Computed values

According to r²SCAN ΔSCF, an O atom (of a hydroxyl; neighbours In at 2.23 Å (which has 6 O), In at 2.32 Å (6 O), In at 2.33 Å (6 O); H at 0.970 Å; 0.97 Å from the defect) at interstitial H (charge +1; as a hydroxyl; nearest metals In at 2.5 Å, In at 2.6 Å, In at 2.7 Å, In at 2.8 Å and In at 3.0 Å) in amorphous form of In2O3 (remark: a learned potential made the glass; without the cell's charged background, about 0.2 eV higher per unit of positive charge) has a core-level O 1s binding-energy shift (relative to its element's mean in the defect-free film) of 1.89 eV.

At the r²SCAN ΔSCF on HSE06 geometries level, an O atom (bonded to 2 Al at 1.76 to 1.78 Å with an angle of 126°; 1.0 Å into the amorphous Al2O3 from the interface) in a stack of amorphous Al2O3 on the (-201) surface of β-Ga2O3 (remark: atoms' shifts narrowly missed their lab check; one small model of the interface; the glass has partly ordered; includes this model's interface dipole) shows a core-level O 1s binding-energy shift (relative to the mean line inside the β-Ga2O3) of -0.17 eV.

At the PBEsol ΔSCF on r²SCAN geometries level, a vacant Al site in corundum (aluminium oxide) (charge -3, atom: O with 3 Al at 1.76 to 1.85 Å, 2.1 Å from the defect) (remark: such values missed their lab check) shows a core-level O 1s binding-energy shift (relative to the perfect crystal) of -1.96 eV.

At the PBEsol ΔSCF on r²SCAN+rVV10 geometries level, an O atom (in C6H18N3O3Zr; bonded to 2 O) of the adsorbed product of the step O-Zr(NMe2)3* + O3 → O-Zr(NMe2)2(NMeCH2-OOOH)* (earlier: Zr(NMe2)4 binds at O-H and loses NMe2 as HNMe2) on hydroxylated monoclinic ZrO2(-111) surface (4.5 bridging OH/nm²) (coverage 0.75 per nm²) (remark: not checked against measurements; the product may have lower forms; less sure, as electrons probably drifted into a level that the hole pulls down) shows a core-level O 1s binding-energy shift (relative to O bonded to 2 O in gaseous O3) of -7.72 eV.

According to HSE06 ΔSCF, an O atom (bonded to 2 Si at 1.64 Å with an angle of 149°; 1.6 Å from the defect's centre; at the Si/SiO2 interface at the channel's lower face) at a Si dangling bond (backed by two Si and one O) (charge 0; spin moment 1 μB; 0.5 Å into the Si from the Si/SiO2 interface at the channel's lower face) in a stack of HfO2/SiO2 gate stack on Si(001) (remark: atoms' shifts narrowly missed their lab check; one small model of the interface; the mean of any spin-split line) has a core-level O 1s binding-energy shift (relative to the mean line inside the amorphous SiO2 on the channel's upper face without the defect) of -1.27 eV.

At the r²SCAN ΔSCF level, an O atom (neighbours In at 2.12 Å (which has 5 O), In at 2.23 Å (6 O), In at 2.40 Å (6 O), In at 2.43 Å (6 O); 1.73 Å from the defect) at an O vacancy holding one H (charge +1; as H on metal; the missing O was bonded to 4 In; nearest metals In at 2.2 Å, In at 2.3 Å, In at 2.5 Å, In at 2.7 Å and Zn at 2.9 Å) in amorphous In-Zn oxide (In:Zn = 5:1) (remark: not checked against measurements; a learned potential made the glass; without the cell's charged background, about 0.2 eV higher per unit of positive charge) shows a core-level O 1s binding-energy shift (relative to its element's mean in the defect-free film) of 0.10 eV.

According to HSE06 ΔSCF, an O atom (bonded to 2 Si at 1.63 to 1.64 Å with an angle of 132°; 2.5 Å from the defect's centre; 2.8 Å into the amorphous SiO2 from the interface) at an O vacancy (charge 0; 2.7 Å into the amorphous SiO2 from the interface) in a stack of SiO2 on Si(001) (model 3) (remark: atoms' shifts narrowly missed their lab check; one small model of the interface) has a core-level O 1s binding-energy shift (relative to the same atom without the defect) of -0.32 eV.

According to HSE06 ΔSCF on r²SCAN+rVV10 geometries, an O atom (in a molecule with no bond to the surface; bonded to P) of intact adsorbed BuPO3H2 on amorphous SiO2 with 4.1 Si-CH3 per nm² (coverage 0.69 per nm²) (remark: not checked against measurements; one small patch, and a learned potential made the glass) has a core-level O 1s binding-energy shift (relative to O bonded to P in gaseous BuPO3H2) of -1.34 eV.

At the r²SCAN ΔSCF level, an O atom (neighbours Zn at 1.93 Å (which has 4 O), Zn at 2.08 Å (4 O), In at 2.13 Å (4 O), In at 2.48 Å (6 O); 1.81 Å from the defect) at an O vacancy (charge +2; the missing O was bonded to 4 In; nearest metals In at 2.2 Å, In at 2.5 Å, In at 2.6 Å, In at 2.6 Å and Zn at 2.9 Å) in amorphous oxide of In and Zn in the atomic ratio 1:3 (remark: not checked against measurements; a learned potential made the glass; without the cell's charged background, about 0.2 eV higher per unit of positive charge) shows a core-level O 1s binding-energy shift (relative to its element's mean in the defect-free film) of 0.84 eV.

According to r²SCAN ΔSCF, a complex of Si at a substitutional site and interstitial O in diamond-cubic germanium (Fd-3m) (at the measured lattice, charge 0, atom: O with 1 Si at 1.61 Å and 1 Ge at 1.79 Å, part of the defect) (remark: such values missed their lab check; one k-point can split like atoms by about 0.3 eV) has a core-level O 1s binding-energy shift (relative to interstitial O at charge 0) of 0.61 eV, an initial-state part of the O 1s shift (relative to interstitial O at charge 0) of 0.24 eV and a final-state (screening) part of the O 1s shift (relative to interstitial O at charge 0) of 0.37 eV.

At the r²SCAN ΔSCF on HSE06+D3(BJ) geometries level, an O atom (bonded to 2 Al at 1.71 to 1.87 Å with an angle of 90°; 0.0 Å from the defect's centre; 1.3 Å into the amorphous Al2O3 from the interface) at an O dangling bond (backed by one Al) (charge -1; 1.3 Å into the amorphous Al2O3 from the interface) in a stack of amorphous Al2O3 on monolayer MoS2 (remark: atoms' shifts narrowly missed their lab check; one small model of the interface) shows a core-level O 1s binding-energy shift (relative to the same atom without the defect) of -3.27 eV.

According to r²SCAN ΔSCF, an O atom (neighbours Ga at 1.82 Å (which has 4 O), Zn at 1.98 Å (5 O), In at 2.08 Å (5 O)) in a-InGaZnO4 at a low density of 5.24 g/cm³ (defect-free, quenched sample 7) (remark: not checked against measurements; a learned potential made the glass) has a core-level O 1s binding-energy shift (relative to its element's mean in the defect-free film) of -0.39 eV.

According to HSE06 ΔSCF on r²SCAN geometries, an O atom (neighbours Ga at 1.80 Å (which has 4 O), Ga at 1.85 Å (4 O), Zn at 2.06 Å (4 O); 3.22 Å from the defect) at an O vacancy (charge +2; the missing O was bonded to 2 Ga and 1 Zn; nearest metals Ga at 1.8 Å, Zn at 2.0 Å, Ga at 2.7 Å, Zn at 3.0 Å and Zn at 3.5 Å) in amorphous InGaZnO_x (In/Ga/Zn molar ratio 1/3/6) (remark: not checked against measurements; a learned potential made the glass; includes a lasting rearrangement of the glass; without the cell's charged background, about 0.2 eV higher per unit of positive charge) has a core-level O 1s binding-energy shift (relative to its element's mean in the defect-free film) of 0.03 eV.

At the r²SCAN ΔSCF level, an O atom (bonded to 2 Hf at 2.02 to 2.04 Å and 1 La at 2.45 Å; bonded to the added La; 4.9 Å into the monoclinic HfO2(001) from the electrode's outer plane) at La on Hf's site (2.8 Å into the monoclinic HfO2(001) from the electrode's outer plane) in a stack of monoclinic HfO2(001) between Ti3AlC(001) electrodes (remark: atoms' shifts narrowly missed their lab check; one small model of the interface; the stack's own moments are left out) shows a core-level O 1s binding-energy shift (relative to the same atom without the defect) of -0.34 eV.

According to PBEsol ΔSCF on HSE06 geometries, an O atom (bonded to 2 Si at 1.62 to 1.65 Å with an angle of 134°; 3.0 Å from the defect's centre; 1.4 Å into the amorphous SiO2 from the interface) at a Si dangling bond (backed by two Si and one Ge, a centre of the Pb family) with B in place of the Si (charge 0; 1.2 Å into the Si0.5Ge0.5 from the interface) in a stack of SiO2 on strained Si0.5Ge0.5(001) lattice-matched in plane to Si (remark: atoms' shifts narrowly missed their lab check; one small model of the interface; the alloy is an ordered stand-in) has a core-level O 1s binding-energy shift (relative to the same atom without the defect) of -0.07 eV, an initial-state part of the O 1s shift (relative to the same atom without the defect) of -0.06 eV and a final-state (screening) part of the O 1s shift (relative to the same atom without the defect) of -0.01 eV.

At the PBEsol ΔSCF on HSE06 geometries level, an O atom (bonded to 2 Al at 1.81 to 1.88 Å and 1 Zr at 2.22 Å; 4.4 Å from the defect's centre; 1.5 Å into the amorphous Al2O3 from the interface) at an O vacancy (charge +2; 0.6 Å into the amorphous ZrO2 from the interface) in a stack of amorphous ZrO2 on amorphous Al2O3 (remark: atoms' shifts narrowly missed their lab check; one small model of the interface; includes a wider rearrangement of the stack; includes this model's interface dipole) shows a core-level O 1s binding-energy shift (relative to the mean line inside the amorphous ZrO2 without the defect) of 1.58 eV, an initial-state part of the O 1s shift (relative to the mean line inside the amorphous ZrO2 without the defect) of 0.88 eV and a final-state (screening) part of the O 1s shift (relative to the mean line inside the amorphous ZrO2 without the defect) of 0.70 eV.

According to HSE06 ΔSCF on r²SCAN geometries, an O atom (neighbours Ga at 1.86 Å (which has 3 O), Zn at 1.89 Å (4 O), In at 2.12 Å (5 O); 2.38 Å from the defect) at an O vacancy holding one H (charge -1; as H on metal; the missing O was bonded to 2 In and 1 Ga; nearest metals In at 2.0 Å, In at 2.3 Å, Ga at 2.4 Å, Ga at 3.0 Å and Zn at 3.5 Å) in amorphous InGaZnO_x (In/Ga/Zn molar ratio 3/1/2) (remark: not checked against measurements; a learned potential made the glass; metals trap two of the electrons, and in HSE06 such forms are almost never as stable as charge +1; without the cell's charged background, about 0.2 eV higher per unit of positive charge) has a core-level O 1s binding-energy shift (relative to its element's mean in the defect-free film) of -0.43 eV.

According to HSE06 ΔSCF, an O atom (bonded to 2 Al at 1.85 to 1.91 Å and 2 Hf at 2.16 to 2.24 Å; 0.2 Å into the amorphous HfO2 from the interface) in a stack of bilayer of a-HfO2 on top of a-Al2O3 (remark: atoms' shifts narrowly missed their lab check; one small model of the interface) has a core-level O 1s binding-energy shift (relative to the mean line inside the amorphous HfO2) of 1.34 eV.

At the LAK ΔSCF on r²SCAN geometries level, an O atom (neighbours Zn at 1.96 Å (which has 4 O), Zn at 2.23 Å (5 O), In at 2.24 Å (4 O), In at 2.28 Å (6 O); 2.89 Å from the defect) at an O vacancy holding one H (charge +1; as H on metal; the missing O was bonded to 2 In and 1 Ga; nearest metals In at 2.1 Å, In at 2.4 Å, Zn at 2.6 Å, Ga at 2.7 Å and Zn at 3.1 Å) in amorphous InGaZnO_x (In/Ga/Zn molar ratio 2/1/1) (remark: not checked against measurements; a learned potential made the glass; without the cell's charged background, about 0.2 eV higher per unit of positive charge) shows a core-level O 1s binding-energy shift (relative to its element's mean in the defect-free film) of 0.18 eV.

At the PBEsol ΔSCF on r²SCAN geometries level, a complex of C incorporated on the N sublattice and O incorporated on the N sublattice in zinc-blende boron nitride (charge 0, atom: O with 4 B at 1.59 to 1.74 Å, part of the defect) (remark: such values missed their lab check) shows a core-level O 1s binding-energy shift (relative to O on N's site at charge +1) of -0.87 eV.

According to HSE06 ΔSCF on r²SCAN geometries, the O atom (of those within 4 Å) whose 1s level changes most at an O vacancy holding one H (charge -1; with two electrons trapped on metals) in amorphous InGaZnO_x (In/Ga/Zn molar ratio 1/3/2) (remark: not checked against measurements; a learned potential made the glass; without the cell's charged background, about 0.2 eV higher per unit of positive charge; some sites may ionize in a larger cell; some sites aren't minima in HSE06; some sites include a lasting rearrangement of the glass; most sites are probably less stable than at charge +1) has a core-level O 1s binding-energy shift (relative to its element's mean in the defect-free film, mean over 17 sites) of -0.33 eV, a core-level O 1s binding-energy shift (relative to its element's mean in the defect-free film, lowest of 17 sites) of -1.21 eV and a core-level O 1s binding-energy shift (relative to its element's mean in the defect-free film, highest of 17 sites) of 0.41 eV.

At the HSE06 ΔSCF on r²SCAN geometries level, an O atom (of a hydroxyl; neighbours Zn at 1.95 Å (which has 5 O), Ga at 1.96 Å (5 O); H at 0.969 Å; 0.97 Å from the defect) at interstitial H (charge -1; as a hydroxyl; nearest metals Zn at 2.4 Å, Ga at 2.4 Å, Ga at 2.9 Å, Ga at 3.1 Å and Ga at 3.6 Å) in amorphous Ga-Zn oxide (Ga:Zn = 5:1) (remark: a learned potential made the glass; metals trap two of the electrons, and in HSE06 such forms are almost never as stable as charge +1; includes a lasting rearrangement of the glass; without the cell's charged background, about 0.2 eV higher per unit of positive charge) shows a core-level O 1s binding-energy shift (relative to its element's mean in the defect-free film) of 0.33 eV.

At the r²SCAN ΔSCF on r²SCAN+rVV10 geometries level, an O atom (bonded to C, and to 2 Mo of the surface) of intact adsorbed tricarbonyl(1,3-cyclohexadiene)ruthenium on Mo(110) with half a monolayer of O adsorbed at three-fold hollows in a (2×1) pattern (coverage 0.89 per nm²) (remark: not checked against measurements; at best metastable, as a reacted form is lower) shows a core-level O 1s binding-energy shift (relative to O bonded to C in gaseous Ru(chd)(CO)3, after adding the adsorbate-free surface's work function) of -2.67 eV, an initial-state part of the O 1s shift (relative to O bonded to C in gaseous Ru(chd)(CO)3, after adding the adsorbate-free surface's work function) of 0.36 eV and a final-state (screening) part of the O 1s shift (relative to O bonded to C in gaseous Ru(chd)(CO)3, after adding the adsorbate-free surface's work function) of -3.03 eV.

At the r²SCAN ΔSCF level, a complex of W incorporated on the Hf sublattice and a vacant Zr site in monoclinic hafnium zirconate (Pc) (polar orthorhombic phase, Hf and Zr in alternate (001) planes, charge -2, atom: O with 1 W at 1.78 Å and 1 Zr at 2.25 Å, 1.8 Å from the defect) (remark: such values missed their lab check) shows a core-level O 1s binding-energy shift (relative to the same site in the perfect crystal) of 0.45 eV, a core-level O 1s binding-energy shift (relative to the mean over O's sites in the perfect crystal) of 0.23 eV, an initial-state part of the O 1s shift (relative to the same site in the perfect crystal) of 0.86 eV and a final-state (screening) part of the O 1s shift (relative to the same site in the perfect crystal) of -0.41 eV.

According to HSE06 ΔSCF, an O atom (bonded to 1 Si at 1.67 Å, 1 Zr at 2.03 Å and 1 Hf at 2.32 Å; 2.0 Å from the defect's centre; 0.1 Å into the amorphous SiO2 from the interface) at an O vacancy (charge 0; 0.3 Å into the orthorhombic Hf0.5Zr0.5O2 from the interface) in a stack of orthorhombic Hf0.5Zr0.5O2(100) on amorphous SiO2 (remark: atoms' shifts narrowly missed their lab check; one small model of the interface; the alloy is an ordered stand-in; includes this model's interface dipole) has a core-level O 1s binding-energy shift (relative to the mean line inside the orthorhombic Hf0.5Zr0.5O2 without the defect) of 0.40 eV.

At the r²SCAN ΔSCF level, an O atom (neighbours Ga at 1.88 Å (which has 5 O), Ga at 2.06 Å (5 O), Zn at 2.16 Å (5 O), In at 2.16 Å (5 O); 3.84 Å from the defect) at interstitial H (charge -1; as H on metal; nearest metals In at 1.8 Å, In at 2.2 Å, Ga at 2.9 Å, In at 3.0 Å and Zn at 3.7 Å) in amorphous InGaZnO_x (In/Ga/Zn molar ratio 3/1/1) (remark: not checked against measurements; a learned potential made the glass; usually not the lowest form at this charge; includes a lasting rearrangement of the glass; without the cell's charged background, about 0.2 eV higher per unit of positive charge) shows a core-level O 1s binding-energy shift (relative to its element's mean in the defect-free film) of -0.02 eV.

According to PBEsol ΔSCF on r²SCAN+rVV10 geometries, an O atom (in C10H14IrO4; bonded to C and Ir; one of 4 alike) of the adsorbed product of the step Si-H* + Ir(acac)3 → Si-Ir(acac)2* + Hacac on H–Si(100)(2×1) with one Si–H bond per dimer atom (coverage 0.85 per nm²) (remark: not checked against measurements; the product may have lower forms; less sure, as electrons probably drifted into a level that the hole pulls down) has a core-level O 1s binding-energy shift (relative to O bonded to C and Ir in gaseous Ir(acac)3) of -0.18 eV.

According to PBEsol ΔSCF on r²SCAN geometries, an O atom (bonded to 3 Hf at 2.05 to 2.09 Å; 4.1 Å into the amorphous HfO2 from the electrode's outer plane) in a stack of amorphous HfO2 between TiN(001) electrodes with 5.2 more O per nm² (remark: atoms' shifts narrowly missed their lab check; one small model of the interface; the stack has a lower, rebuilt form; the shift's zero is unsure by a few tenths of an eV) has a core-level O 1s binding-energy shift (relative to the mean line 3 to 5.5 Å from the metal in the amorphous HfO2) of -0.12 eV, an initial-state part of the O 1s shift (relative to the mean line 3 to 5.5 Å from the metal in the amorphous HfO2) of -0.10 eV and a final-state (screening) part of the O 1s shift (relative to the mean line 3 to 5.5 Å from the metal in the amorphous HfO2) of -0.02 eV.

At the r²SCAN ΔSCF on r²SCAN+rVV10 geometries level, an O atom (in OH; bonded to H, and to Ta of the surface) of reacted H2O (split into OH (on Ta) and H (on N)) on clean (100) facet of the cubic polymorph of TaN (distorted structure) (coverage 0.65 per nm²) (remark: not checked against measurements; the thin slab distorts; the surface is metastable, as it has a lower form; the slab is probably too thin, so it may be 0.4 eV off; other products may be lower) shows a core-level O 1s binding-energy shift (relative to O bonded to 2 H in gaseous H2O, after adding the adsorbate-free surface's work function) of -5.07 eV, an initial-state part of the O 1s shift (relative to O bonded to 2 H in gaseous H2O, after adding the adsorbate-free surface's work function) of -0.57 eV and a final-state (screening) part of the O 1s shift (relative to O bonded to 2 H in gaseous H2O, after adding the adsorbate-free surface's work function) of -4.50 eV.

At the r²SCAN ΔSCF on HSE06 geometries level, an O atom (bonded to 2 Si at 1.59 to 1.61 Å with an angle of 153°; 4.7 Å into the amorphous SiO2 from the interface at the Si face (0001) of 4H-SiC) in a stack of SiO2 on the polar planes of SiC (4H polytype) (remark: atoms' shifts narrowly missed their lab check; one small model of the interface) shows a core-level O 1s binding-energy shift (relative to the mean line inside the amorphous SiO2) of -0.24 eV.

At the r²SCAN ΔSCF on HSE06 geometries level, an O atom (bonded to 5 La at 2.35 to 2.96 Å; 4.4 Å into the amorphous La2O3 from the interface) in a stack of amorphous La2O3 on amorphous SiO2 (remark: atoms' shifts narrowly missed their lab check; one small model of the interface) shows a core-level O 1s binding-energy shift (relative to the mean line inside the amorphous La2O3) of 0.16 eV.

At the RPBE ΔSCF on r²SCAN+rVV10 geometries level, an O atom (bonded to C, and to Rh of the surface) of intact adsorbed EtCOOH on bare (111)-oriented rhodium surface (coverage 1.01 per nm²) (remark: not checked against measurements) shows a core-level O 1s binding-energy shift (relative to O bonded to C in gaseous EtCOOH, after adding the adsorbate-free surface's work function) of -0.92 eV.